First-principles data

Within TASK, a C dangling bond (backed by three Si, a C adatom over a second-layer C) with added H near the interface of SiO2 on the polar faces of 4H-SiC (0.4 Å into the amorphous SiO2 from interface 1, the Si face, (0001), of 4H-SiC against SiO2) (remark: one site in one model; one charge is only metastable; a lower structure may be missing; the same calculation in HSE06 missed its lab check) is found to have an Et − Ev (+1/0), 4H-SiC of -0.46 eV.